Simulation summary

formula & case & method & remark & result \\
\hline
a-InGaZnO4 (cooling rate 270 K/ps) & O atom (bonded to 1 In, 1 Ga and 1 Zn; 3.00 Å from the defect) at an O vacancy holding one H (charge +1; as H on metal; the missing O was bonded to 2 In and 1 Ga; nearest metals Ga at 1.5 Å, In at 2.2 Å, In at 2.7 Å, Ga at 3.5 Å and Ga at 3.6 Å) & r²SCAN & such values missed their lab check; a learned potential made the glass & ¹⁷O quadrupole coupling C_Q (eQV_zz/h) 5.71 MHz; asymmetry parameter η of the electric field gradient tensor 0.53 \\
amorphous In-Ga-Zn oxide (In:Ga:Zn = 1:1:4) & O atom (bonded to 1 In and 2 Zn at 1.97 to 2.05 Å), defect-free, quenched sample 1 & LAK on r2SCAN geometries & such values missed their lab check; a learned potential made the glass & ¹⁷O quadrupole coupling C_Q (eQV_zz/h) 5.72 MHz \\